Calculated properties

| Crystal | Space group | System | Method | Result |
|---|---|---|---|---|
| Cd2Hg3S4Se | Imm2 | - | MACE-MPA-0 (machine-learned potential) | lowest q = 0 optical phonon frequency ν<sub>opt</sub> (minus sign if imaginary) 20.26 cm^-1 |
| YReNi<sub>4</sub> | #216 | - | PET-OMat-S (machine-learned potential) | lowest q = 0 optical phonon frequency ν<sub>opt</sub> (minus sign if imaginary) 63.59 cm^-1 |
| Ba<sub>2</sub>CaTcO<sub>6</sub> | #87 | - | PET-OMat-S (machine-learned potential) | lowest q = 0 optical phonon frequency ν<sub>opt</sub> (minus sign if imaginary) 32.57 cm^-1 |
| Mg<sub>3</sub>ZnO<sub>4</sub> | #47 | biaxially strained by +1% in the (100) plane | GGA-PBEsol | lowest q = 0 optical phonon frequency ν<sub>opt</sub> (minus sign if imaginary) 145.6 cm^-1; average high-frequency dielectric constant 3.656; long-wavelength refractive index n<sub>∞</sub> averaged over polarisation directions 1.912 |
| In<sub>5</sub>N<sub>2</sub>As<sub>2</sub>Sb | #160 | - | PET-MAD-S 1.6 (machine-learned potential) | lowest q = 0 optical phonon frequency ν<sub>opt</sub> (minus sign if imaginary) 22.20 cm^-1 |
| FeNiCu<sub>2</sub> | #99 | - | GGA-PBEsol | lowest q = 0 optical phonon frequency ν<sub>opt</sub> (minus sign if imaginary) 141.0 cm^-1 |
| C<sub>14</sub>H<sub>16</sub>Ag<sub>2</sub>N<sub>6</sub>O<sub>8</sub> | #2 | at a pressure of 2 GPa | r2SCAN+D3(BJ) | lowest q = 0 optical phonon frequency ν<sub>opt</sub> (minus sign if imaginary) 45.06 cm^-1 |
| Zn<sub>3</sub>Mg<sub>3</sub>Se<sub>2</sub>Te<sub>4</sub> | #8 | - | SevenNet-l3i5 (machine-learned potential) | lowest q = 0 optical phonon frequency ν<sub>opt</sub> (minus sign if imaginary) 40.83 cm^-1 |
| ScTaNb | #156 | - | MACE-MPA-0 (machine-learned potential) | lowest q = 0 optical phonon frequency ν<sub>opt</sub> (minus sign if imaginary) 83.81 cm^-1 |
| NbCo2B4 | Immm | - | GGA-PBEsol | lowest q = 0 optical phonon frequency ν<sub>opt</sub> (minus sign if imaginary) 198.4 cm^-1 |
| Co2Ir2NiAg | Amm2 | - | SevenNet-0 (machine-learned potential) | lowest q = 0 optical phonon frequency ν<sub>opt</sub> (minus sign if imaginary) 80.18 cm^-1 |
| Cu<sub>4</sub>SnPbS<sub>4</sub>Se<sub>2</sub> | #8 | - | PET-MAD-S 1.6 (machine-learned potential) | lowest q = 0 optical phonon frequency ν<sub>opt</sub> (minus sign if imaginary) 43.67 cm^-1 |
| LuHgSn<sub>2</sub> | #129 | - | PET-OMAD-S (machine-learned potential) | lowest q = 0 optical phonon frequency ν<sub>opt</sub> (minus sign if imaginary) 36.89 cm^-1 |
| CdRuNi<sub>2</sub>C | #123 | - | HSE06 | lowest q = 0 optical phonon frequency ν<sub>opt</sub> (minus sign if imaginary) 113.5 cm^-1 |
| HfW3C2N2 | C2/m | - | PET-OMat-S (machine-learned potential) | lowest q = 0 optical phonon frequency ν<sub>opt</sub> (minus sign if imaginary) 102.1 cm^-1 |
| naquite (iron monosilicide) | - | at a pressure of 4 GPa | r²SCAN | lowest q = 0 optical phonon frequency ν<sub>opt</sub> (minus sign if imaginary) 236.2 cm^-1 |